Computed values

Formula, Space group, Theory, N_4d(EF) of Zr in states/(eV·Zr atom), N_3d(EF) of Fe in states/(eV·Fe atom), N_2p(EF) of B in states/(eV·B atom)
B4FeZr, #55, r2SCAN, 0.25, 0.84, 0.077